Calculated properties

We ran hybrid DFT (HSE06) on Si substituting for N (next to 3 Mg and 2 Ta) in Mg2TaN3 in C2/c (1 in 24) and found that its calculated energy gap between occupied and unoccupied states is 0.885 eV, its total magnetic moment per cell is 1 Bohr magnetons and its maximum spin magnetic moment on a single atom is 0.114 Bohr magnetons.